Simulation summary

compound & symmetry & system & functional & result \\
\hline
Ti32C16PN16 & Cm & no spin & DFT (r2SCAN) & volume 9.9 A^3/atom \\
Mg$_{13}$Pt$_2$ & #2 & - & DFT (r2SCAN) & formation energy E$_f$ of the most favorable swap defect between two different elements 0.89 eV \\
calcium indate & #227 & - & hybrid DFT (HSE06) & heat of formation -2.04 eV per atom \\
Cd31MnSe32 & P-1 & (001) surface & DFT (r2SCAN) & surface energy γ 0.30 J m⁻² \\
2H-SiC & P63mc & V on Si's site & r2SCAN, against HSE06's band edges & defect donor level below the conduction band edge 1.75 eV; acceptor charge transition level referenced to the VBM 2.14 eV; deepest defect energy level (above the VBM or below the CBM, whichever is closer) 1.42 eV \\
ZrIn & #123 & - & DFT (r2SCAN) & modulus of rigidity (G) 55 GPa; Young's modulus (Y) 140 GPa \\
Sc$_2$CS & #166 & - & hybrid DFT (HSE06) & calculated band-gap energy 0.19 eV \\
La$_2$Si$_3$O$_9$ & #2 & - & DD-r2SCANH with spin-orbit coupling & calculated band-gap energy 8.11 eV \\
Tl3VSe4 & I-43m & - & r2SCAN+rVV10 & total magnetic moment per atom 0.00 μ_B/atom \\
ZnTiNb2O8 & P2 & - & r2SCAN+rVV10 & total magnetic moment per atom 0.00 μ_B/atom \\
TaNb2Si2 & P4/mbm & - & DFT (r2SCAN) & average formation energy E$_f$ for a vacancy set 1.51 eV \\
Sc2ZrCo & Cmcm & (010) surface, no spin & DFT (r2SCAN) & surface energy γ 1.26 J m⁻² \\